surface reaction RhCl(CO)₂(ads) → RhCl(CO)(ads) + CO(ads) on NH-covered Rh(111) (6.0 NH per nm²), slab area 1.01 × 10⁻¹⁴ cm² per cell by rev-vdW-DF2 (remark: the layer rearranges into a higher form than its reference, and a lower one may exist) → breaking Rh-C bond distance at the TS 2.60 Å, absolute value of the transition-state imaginary frequency, frozen slab 134 cm⁻¹, net charge on the adsorbate at the saddle point (Bader partitioning) -0.71 e, E_ZPE(TS) − E_ZPE(IS) -0.02 eV